First-principles data

| formula | symmetry | case | functional | remark | electron band mass [m0] |
|---|---|---|---|---|---|
| scandium aluminum gallium nitride (Sc3Al2GaN6) | Pmm2 | cell parameters taken from Sc3Al2InN6 | mBJ | - | 0.52 |
| indium gallium aluminum nitride (InGa3Al2N6) | Cm | (001) in-plane biaxial strain of +3%, no out-of-plane cell relaxation | LDA | - | 0.19 |
| CaZn2S2Te | Imm2 | - | PBEsol | - | 0.19 |
| magnesium cadmium zinc sulfide (MgCd3Zn2S6) | P3m1 | - | PBE+D4 | - | 0.16 |
| gallium aluminum nitride (GaAl6N7) | R3m | (0001) in-plane biaxial strain of +1%, no out-of-plane cell relaxation | PBEsol | - | 0.38 |
| MgPbS2 | Pmmn | - | LDA | - | 0.26 |
| Sr2TiSnO6 | Fm-3m | - | PBEsol | doubtful | 3.06 |
| wolframite nickel tungstate | - | [001] axis strained uniaxially by -1.2% | PBEsol | - | 0.89 |
| HfZr3S8 | I-42m | - | PBEsol | - | 0.25 |
| calcium cadmium zinc oxide (CaCdZn2O4) | Amm2 | ε_biax = +3% in the (010) plane | PBEsol | - | 0.19 |
| CuSn2SbBr8 | P4mm | - | PBE | - | 1.28 |
| PbCdSSe | P3m1 | - | r2SCAN | - | 0.28 |
| hexagonal boron nitride | - | shear strain of +0.75% between the [11-20] and [1-100] directions | PBE | - | 0.53 |
| ZrGeO4 (zirconium germanate) | Pmmn | - | LDA | - | 0.29 |
| Ge5Si11 | Pm | ε_biax = +0.5% in the (001) plane | r2SCAN | - | 0.27 |
| NaBiTi2O6 | P4mm | at 8 GPa | optB88-vdW | doubtful | 0.73 |